DFT results

Crystal, Symmetry, System, Method, Remark, Result
surface reaction CH3N(CH3)CCH_ads → N(CH3)2_ads + CHC_ads at the Al/Ni-terminated (110) surface of NiAl, -, -, r²SCAN+rVV10//rev-vdW-DF2, the same calculation in rev-vdW-DF2 missed its lab check, activation energy from the adsorbed reactant 0.78 eV; transition-state energy relative to the gas-phase reactant -1.95 eV
SiI(a) → I(a) + Si(a) on the TaSi2(10-12) surface terminated by Si, -, -, harmonic transition-state theory on RPBE//rev-vdW-DF2, the saddle is mainly another motion than the bond's breaking, log10(k_f/s⁻¹) at 200 °C 6.1; log10(k_f/s⁻¹) at 300 °C 7.2; log10(k_f/s⁻¹) at 400 °C 8.0
low-density non-crystalline InGaZnO4 (mass density 5.24 g/cm³), -, "O atom (bonded to 1 In, 1 Ga and 1 Zn at 1.82 to 2.17 Å), quenched sample no. 1, free of defects", r²SCAN with semicore states, such values missed their lab check; a learned potential made the glass, C_Q(¹⁷O) 4.84 MHz
TiN (titanium nitride), No. 225, "vacancy-mediated migration of Si, substituting for Ti, as a complex with a vacant Ti site", r²SCAN, not checked against measurements; activation energies built on it missed their lab check, "barrier to long-range 3D migration 3.69 eV; maximum saddle-point energy of the dopant-moving jumps, with the lowest dopant–vacancy pair as zero 1.51 eV"
Sn_1 on monolayer MoS2, -, -, r²SCAN+rVV10, this method missed its lab check on barriers; functionals disagree on its spin, hopping diffusion barrier E_hop along the lowest-barrier direction 0.195 eV
reaction Ru(cod)(CO)3* + O* → Ru(cod)(CO)2* + CO2* on Ru(0001), -, "cod: 1,5-cyclooctadiene", harmonic transition-state theory on RPBE//rev-vdW-DF2, "a ligand is bound by another atom than usual; only an estimate, as no saddle converged", base-10 logarithm of the per-site forward rate constant in s⁻¹ at 200 °C and unit coverages -4.9; base-10 logarithm of the per-site forward rate constant in s⁻¹ at 300 °C and unit coverages -1.6; base-10 logarithm of the per-site forward rate constant in s⁻¹ at 400 °C and unit coverages 0.7
Zn(HO2)3(H2O)2⁻ (aq), -, "trigonal bipyramidal, singlet, ligand bound by 3 O, protonated at O ×3; ligand, in any protonation state: peroxide", B3LYP-D4/C-PCM with no outer waters, -, d(O–H) of the most positively charged hydrogen 0.970 Å; zero-point energy correction 259.4 kJ/mol; zinc coordination number (CN) 5
O vacancy close to the Si(001)/Al2O3 interface, -, "0.2 Å into the amorphous Al2O3 from interface 1, the upper (001) face of Si against Al2O3, total charge 0, reaction: among the atoms of the O vacancy + H2, a step that breaks Si-Si, Al-O, O-Al, O-Al and H-H and forms Si-H, Si-H, Si-H and Al-H", HISS, one path at one site in one model; a more direct path may be much lower; not checked against measurements, activation barrier in the forward direction 1.93 eV; reverse activation energy 1.33 eV